Simulation summary

We ran r²SCAN+rVV10 on RbCu$_2$TaSe$_4$ (space group No. 40) and found that its bulk modulus is 26 GPa.